Simulation summary

With r²SCAN+rVV10, we obtain for the (001) surface of MgCd4Te5 (I-4m2) a specific surface energy of 0.45 J/m2.